Simulation summary

[DFT-r2SCAN] ordered AlAs0.25P0.75 (space group P-43m): ΔHf = -0.72 eV per atom
[PW91] NaBiSeTe (space group R3m) (remark: doubtful: it includes the strain energy of another functional's geometry): ΔHf = -0.65 eV per atom
[WC] ScInAl6N8 (space group Cm) (remark: doubtful: it includes the strain energy of another functional's geometry): ΔHf = -1.44 eV per atom
[r2SCAN+D3(BJ)] W3MoS6Te2 (space group Pm): ΔHf = -0.75 eV per atom
[DFT-PBE] BaSrNb2O6 (space group P4/mmm) (remark: doubtful: it includes the strain energy of another functional's geometry): ΔHf = -2.79 eV per atom
[rVV10] WMo2VSO7 (space group Cm) (remark: doubtful: it includes the strain energy of another functional's geometry): ΔHf = -1.90 eV per atom
[DFT-PBEsol] spinel CdGa2O4 (space group Fd-3m): ΔHf = -1.74 eV per atom [lab value: formation enthalpy -324.1 kcal/mol, or -2.008 eV/atom (298 K)]
[PBE+D3(BJ)] ordered InSe0.5S0.5 (space group R3m), two-dimensional crystal, thickness 1 layer: ΔHf = -0.46 eV per atom
[PBEsol+D3] Ga3SeS2 (space group C2/m) (remark: doubtful: it includes the strain energy of another functional's geometry): ΔHf = -0.67 eV per atom
[DFT (LDA)] AgCu5Sn2 (space group Pmm2) (remark: doubtful: it includes the strain energy of another functional's geometry): ΔHf = 0.05 eV per atom
[DFT-r2SCAN] Sn2GeSiO8 (space group C2): ΔHf = -1.93 eV per atom
[DFT-r2SCAN] SnPbZrTiO6 (space group Imm2) (remark: doubtful: it includes the strain energy of another functional's geometry): ΔHf = -2.63 eV per atom
[DFT-PBE] Ni2GeSi (space group P21/m): ΔHf = -0.40 eV per atom
[DFT-PBEsol] Ag2BiO3 (space group Pc): ΔHf = -0.57 eV per atom
[MACE-MPA-0+D3(BJ) (machine-learned potential)] ordered Al1.5Ga0.5O3 (space group R3): ΔHf = -2.96 eV per atom
[optB88-vdW] Ga2AlSbAs2 (space group I-4m2) (remark: doubtful: it includes the strain energy of another functional's geometry): ΔHf = -0.32 eV per atom
[SCAN] ordered Cs0.25K0.25Na0.5 (space group P4/mmm) (remark: doubtful: it includes the strain energy of another functional's geometry): ΔHf = 0.04 eV per atom
[DFT-r2SCAN] Ga7AlSb3As5 (space group Pm) (remark: doubtful: it includes the strain energy of another functional's geometry): ΔHf = -0.37 eV per atom
[SevenNet-0 (machine-learned potential)] ZrTiSnSiO8 (space group I-4m2): ΔHf = -2.48 eV per atom
[DFT-PBEsol] Ti4V4Mn4FeCo3 (space group I4mm): ΔHf = -0.33 eV per atom
[DFT (LDA)] Zn3S2Se (space group P3m1) (remark: doubtful: it includes the strain energy of another functional's geometry): ΔHf = -0.81 eV per atom
[PBE+D3(BJ)] BiSbSeTe2 (space group R3m): ΔHf = -0.25 eV per atom
[WC] Mg2ZnO3 (space group P-3m1) (remark: doubtful: it includes the strain energy of another functional's geometry): ΔHf = -2.30 eV per atom
[MACE-MPA-0 (machine-learned potential)] PtPdGeSi (space group Pmn21): ΔHf = -0.56 eV per atom
[BLYP] Zr5C2N3 (space group R-3m) (remark: doubtful: it includes the strain energy of another functional's geometry): ΔHf = -1.58 eV per atom
[DFT-PBE] Al6P3Sb2As (space group Pm): ΔHf = -0.40 eV per atom
[MACE-MPA-0 (machine-learned potential)] Ta3CrTe4Se4, sheet (remark: not the ground state): ΔHf = -0.50 eV per atom
[PET-OMat-S (machine-learned potential)] Pd2Ni5 (space group C2/m): ΔHf = 0.03 eV per atom
[PET-MAD-S 1.6 (machine-learned potential)] Be4Zn6Se3STe6 (space group Pm): ΔHf = -0.64 eV per atom
[LAK] La8O8TeSSe2 (space group C2/m) (remark: doubtful: it includes the strain energy of another functional's geometry): ΔHf = -3.38 eV per atom
[DFT-PBEsol] orthorhombic palladium monogermanide (remark: doubtful: it includes the strain energy of another functional's geometry): ΔHf = -0.50 eV per atom
[MACE-MPA-0 (machine-learned potential)] ZnCdIn4S8 (space group F-43m): ΔHf = -0.61 eV per atom